Calculated properties

When Ag8SrBa3Si4S16 (P-42m, tetragonal) is calculated with r²SCAN+rVV10, the formation energy per atom is -1.06 eV atom⁻¹.
When Au3Mn2 (P4132, cubic) is calculated with r2SCAN, the formation energy per atom is -0.17 eV atom⁻¹.
When Mg2TeSe (P-4m2) is calculated with r²SCAN+rVV10, the formation energy per atom is -1.22 eV atom⁻¹.
We ran r2SCAN on Fe3Mn3Zr4Si2 (P-6m2, hexagonal) and found that its formation energy per atom is -0.42 eV atom⁻¹.
When I-WCu2S4 (I-42m, tetragonal) is calculated with r²SCANh, the formation energy per atom is -0.56 eV atom⁻¹.
We ran r2SCAN on Ir3BaO6 (C2/m, monoclinic) and found that its formation energy per atom is -1.23 eV atom⁻¹.
We ran r²SCAN+rVV10 on Sr3SbBr3 (I4132) and found that its formation energy per atom is -2.01 eV atom⁻¹.
We ran PBEsol on Nb9Sn4C6 (R-3m) and found that its formation energy per atom is -0.51 eV atom⁻¹.
We ran r2SCAN on Sn2Ta (Fddd, orthorhombic) and found that its formation energy per atom is 0.01 eV atom⁻¹.
We ran r2SCAN on In2SiO5 (P-1, triclinic) and found that its formation energy per atom is -2.27 eV atom⁻¹.
When YSi3 (P-6m2, hexagonal) is calculated with r2SCAN, the formation energy per atom is -0.35 eV atom⁻¹.
We ran r2SCAN on WMnIr2 (Pmma) and found that its formation energy per atom is -0.34 eV atom⁻¹.